Calculated properties

When Ni on Si's site in 3C-SiC [F-43m] (3C polytype, charge -1, spin 3/2, about Td symmetry) is calculated with HSE06, the total spin-up minus spin-down population of the C atoms is 1.09 electrons, the total spin-up minus spin-down population of the Ni atoms is 1.72 electrons and the total spin-up minus spin-down population of the Si atoms is 0.19 electrons.